Simulation summary

| Formula | Space group | Method | Result |
|---|---|---|---|
| MgZnCdS2Se | Cc | SCAN0 | reflectance at 589 nm 13.65 %; refractive index at 589 nm 2.172; extinction coefficient at 589 nm 0.000; refractive index at 193 nm 2.855; extinction coefficient at 193 nm 1.042 |
| CdMg3ZnO5 | P1 | HSE06+BSE | reflectance at 589 nm 11.07 %; refractive index at 589 nm 1.998 |